Simulation summary

Ag2Pb3 (space group P-3m1)
functional: PET-OMat-S (machine-learned potential)
average volume per atom: 27.6 Å3/atom